At the transition-state theory on HSE06-D3(BJ)//r2SCAN+rVV10 level, (ethylcyclopentadienyl)(pyrrolyl)ruthenium adsorbed on a full inhibitor layer of acetic acid (bound by AcOH + OH* → C2H3O2* + H2O; 0.7 per nm²) on methylated a-SiO2 (SiOCH model) with 2.8 Si-CH3 and 1.4 OH per nm² (1.45 nm² cell, gas at 10 Pa) (remark: not checked against measurements; one patch of a glass that a learned potential made; the slab may have a lower form; with estimated vibrations) shows a log10 of the equilibrium fractional coverage by the intact molecule at 250 °C, ignoring reactions of -7.6.